Simulation summary

[PBE+D3(BJ)] BiSbTe₂S [Cm]: mixing energy relative to BiSbTe₃ and BiSbS₃ in the R3m structure = 25.06 meV atom⁻¹
[PBE+D3(BJ)] Bi₂Sb₂Te₃S₃ [Cm]: mixing energy relative to BiSbTe₃ and BiSbS₃ in the R3m structure = 33.45 meV atom⁻¹